Simulation summary

WO₃ (P4/nmm, tetragonal), Se(W), 1 in 8 / DFT (r2SCAN) / lattice constant a: 5.150 Å / lattice constant c: 4.003 Å / mean distance from the doped site to its 5 nearest neighbours: 1.745 Å / change in volume per atom: -4.797 %
GaInLa₃ (Fmmm, orthorhombic) / DFT (r2SCAN) / lattice constant a: 7.355 Å / lattice constant b: 9.700 Å / lattice constant c: 17.04 Å / density: 6.570 g/cm³ / mean distance to the nearest neighbour: 3.141 Å / mean distance from Ga to its 8 nearest neighbours: 3.210 Å
Ca₅As₄P₄ (C2/m, monoclinic) / hybrid DFT (HSE06) / lattice constant a: 7.050 Å / lattice constant b: 12.20 Å / lattice constant c: 7.638 Å / density: 3.325 g/cm³ / mean distance to the nearest neighbour: 2.503 Å / β of the conventional cell: 108.4 °
AlGa₂In₃N₆ (R3, rhombohedral), Si(Ga) (site 1 of 2), 1 in 4 / DFT (r2SCAN) / lattice constant a: 5.764 Å / lattice constant c: 16.50 Å / mean distance from the doped site to its 4 nearest neighbours: 1.808 Å / change in volume per atom: -0.614 %